Calculated properties

compound  system  theory  remark  electric quadrupole coupling constant C_Q of the O-17 nucleus [MHz]  EFG tensor asymmetry
low-density a-InGaZnO₄ (ρ = 5.24 g/cm³)  O atom (bonded to 2 Ga and 1 Zn; 2.99 Å from the defect) at an O vacancy (charge +2; the missing O was bonded to 2 In and 2 Zn; nearest metals In at 2.0 Å, Zn at 2.2 Å, Zn at 2.3 Å, Ga at 3.4 Å and Ga at 3.8 Å)  DFT (r2SCAN)  such values missed their lab check; a learned potential made the glass; includes a lasting rearrangement of the glass  3.99  0.54